According to DFT (LDA), Fe4Se3S3 in R32 (remark: doubtful: it includes the strain energy of another functional's geometry) has a mixing energy relative to Fe<sub>2</sub>Se<sub>3</sub> and Fe<sub>2</sub>S<sub>3</sub> in the R-3c structure of 14.75 meV per atom.